DFT results

At the PBEsol level, LiFeO2 (C2/m, #12) shows a magnetic moment of 0.25 μB per atom. At the LDA level, TiAu2 (I4/mmm, #139) (-2.4% equibiaxial strain in (100)) shows a magnetic moment of 0.06 μB per atom. According to WC, FeO2 (P42nm, #102) has a magnetic moment of 0.00 μB per atom. At the HSE06 level, Pt3Ni2Au (P4/mmm, #123) shows a magnetic moment of 0.53 μB per atom.